Simulation summary

At the DFT-r2SCAN level, CoSi$_2$ (fluorite, C1), Σ11 (113)[1$\bar{1}$0] symmetric tilt GB, Co on Si site (one antisite atom per 0.94 nm²) (remark: not checked against measurements; the host has moments that may be an artifact; the fracture surfaces are metastable) shows a Rice-Wang strengthening energy per antisite atom (positive = strengthening, negative = embrittling), antisite atom remaining in its as-cleaved surface site of 0.59 eV, a change in the work of separation per area (antisite atom left where the cleavage finds it) of 0.10 J/m² and a free-surface segregation energy from a substitutional site in bulk CoSi2 (negative if bound) (antisite atom left where the cleavage finds it) of -0.31 eV. At the DFT-PBEsol level, Al on the Sc site at the coincidence interface between Al$_3$Sc(111) and Ti-terminated TiN(111) (one antisite atom per 0.87 nm², matched at 1:4 surface cells, rotated by 0°, TiN strained by -3.4% and -3.4%) (remark: the same calculation in r2SCAN missed its lab check; an idealized interface, with no sites tried inside the TiN; the conductor would break within itself first) shows a negative of the Rice–Wang embrittling potency for an antisite atom on the TiN fracture surface of 1.49 eV.